scandium ruthenium telluride (Sc6RuTe2) in P31m, Se_Te defect, substituted fraction x = 1/6 by r2SCAN+SOC -> density of electronic states g(E) within roughly 0.4 eV on either side of the Fermi level 0.865 states/eV per atom
In6SnP4As2Sb in C2, far pair by BEEF-vdW (remark: doubtful: it includes the strain energy of another functional's geometry) -> E(pair) − E(isolated defects) 0.051 eV
Pt3Se4Te2 in R3, Sb_Te defect (site 2 of 2), substituted fraction x = 1/8 by MACE-MPA-0 (machine-learned potential) (remark: doubtful: it includes the strain energy of another functional's geometry) -> substitution energy 0.26 eV
Ti4SiBi2, (101) slab, roughly 9 angstroms thick, using the ordered phase's crystallographic axes, outermost titanium atoms replaced by zirconium by HSEsol -> vacuum work function 3.53 eV
In4NP2As in Cm by r2SCAN+rVV10 -> mean atomic volume 23.2 Å^3/atom
bismuth selenide (Bi3Se4) in R-3m, P_Se defect (6-fold site), substituted fraction x = 1/16 by LDA -> substitution energy 0.48 eV
gallium aluminum phosphide (GaAlP2) in P3m1, neutral Va_Al defect, 36-atom supercell by r2SCAN (remark: doubtful: the moment doesn't fit the electron count, so bands are partly filled on this k-mesh) -> total magnetic moment per cell 1.221 μ_B, largest single-site spin moment (m_max) 0.325 μ_B
intermetallic CrRh4 in I4/m by v2-sregTM -> density of electronic states g(E) within roughly 0.2 eV on either side of the Fermi level 0.988 states/eV per atom, electron spin polarization in an energy window around E_F 22.32 %, largest single-site spin moment (m_max) 2.107 μ_B